Crystal  Case  Functional  Remark  Average QTAIM (Bader) charge of the interlayer Cl atoms [e]  Minimum Cl-Si distance [Å]  Minimum Cl-Mo distance [Å]
Mo-terminated A15 Mo3Si(001) / 7 Cl atoms per nm² / Mo2Si-terminated A15 Mo3Si(001) junction  bottom layer named first, in-plane close-packed directions parallel  r2SCAN  an idealized interface; a lower structure may exist  -0.64  3.13  2.36